| Formula | Space group | Case | Method | Remark | Transition level above the bulk valence band (+2/+1, at the core) [eV] | Transition level above the bulk valence band (+1/0, in the bulk) [eV] | Transition level above the bulk valence band (0/-1, in the bulk) [eV] |
|---|---|---|---|---|---|---|---|
| Si | Fd-3m | interstitial La at the 30° Shockley partial, Burgers vector 1/6⟨112⟩, line along ⟨110⟩, glide plane (111), core structure: glide set, with its core atoms paired along the line, one defect per 15.4 Å of line | r²SCAN | not checked against measurements | 0.19 | 0.43 | 0.70 |